- CaMgSi, (010) film, about 9 Å thick: PBEsol a 7.391 Å, unit-cell edge length b 8.226 Å, average nearest-neighbor distance 2.760 Å, height difference Δz between the highest and lowest atoms 6.748 Å
- WMo, (001) film, slab thickness ca. 9 Å, Miller indices {110} in the underlying cubic lattice, Ta substitution at the outermost Mo positions: PBE workfunction 4.75 eV